Calculations on Co₂AuCu₃Sn₆ (P312, trigonal) ([11-20] axis strained uniaxially by +1.2%) with GGA-PBEsol (remark: doubtful) yield an energy relative to the unstrained cell of 0.700 meV/atom.
Calculations on LaYAl₂O₆ (R32, rhombohedral) ([11-20] axis strained uniaxially by +3.6%) with GGA-PBEsol yield a uniaxial stress, positive in tension of 9.999 GPa.
With MACE-MPA-0+D3(BJ) (machine-learned potential), we obtain for ordered W₀.₂₅Mo₀.₇₅SSe (Cm, monoclinic) ([001] axis strained uniaxially by +4.5%) a volume of 19.5 Å³ per atom.
With GGA-PBEsol, we obtain for Ga5Al3N8 (Cm) (-2% uniaxial strain along [001]) a computed band gap of 2.63 eV.
With GGA-PBEsol, we obtain for ordered SrHf₀.₅Ti₀.₅O₃ (Amm2, orthorhombic) (-2.4% equibiaxial strain in (001)) (remark: doubtful) an electron effective mass of 2.15 electron masses.
Calculations on MgCdZnS3 (P3m1) with PET-OMAD-S (machine-learned potential) yield a formation energy of -0.94 eV per atom.
Measurements on TiN (Fm-3m) find a = 4.244 Å and a density of 5.4 g/cm³ (cubic, 293 K). Calculations on rock-salt TiN with GGA-PBEsol yield a lattice constant a of 4.204 Å, a density of 5.532 g/cm³, a mean distance to the nearest neighbour of 2.102 Å, a shortest distance from Ti to its first shell of neighbours of 2.102 Å and a longest distance from Ti to its first shell of neighbours of 2.102 Å.
Calculations on BAlN₂ (P-4m2, tetragonal) with HSE03 yield a computed band gap of 4.14 eV.